First-principles data

Task: estimate the r²SCAN result for EuMn2P2 in P-3m1 (remark: doubtful).
Answer: formation energy per atom -0.90 eV per atom